Simulation summary

crystal & system & method & remark & energy relative to AbBcA BcAaB stacking [meV per unit cell] & interlayer separation measured between the facing planes of atoms [Å] \\
\hline
bilayer of α-In2Se3-type Ga2S3 (fourfold side up) on α-In2Se3-type Ga2S3 (fourfold side down) in AbBcA CaBbC stacking & bottom-up stacking notation, uppercase anions & optB86b-vdW & not checked against measurements; sensitive to the choice of valence shells & 9.35 & 3.112 \\